Computed values

Task: estimate the transition-state theory on r2SCAN+rVV10 result for the reaction C3H9Si* + H2O → C3H10OSi + H* at a full inhibitor layer of hexamethyldisilazane (bound by SiMe3(NHSiMe3) + H* → SiC3H9* + SiC3H11N; 2.5 per nm²) on amorphous HfO₂ surface with an OH density of 6.7 nm⁻² (lateral cell area 1.19 nm², under 10 Pa of gas) (remark: this method missed its lab check on layers' densities and losses; one patch of a glass that a learned potential made; with estimated vibrations).
Answer: base-10 logarithm of the Arrhenius A factor for reaction from the adsorbed precursor state in s⁻¹ at 250 °C 12.4 and log10[k(250 °C)/s⁻¹] for the adsorbed precursor state reacting -7.5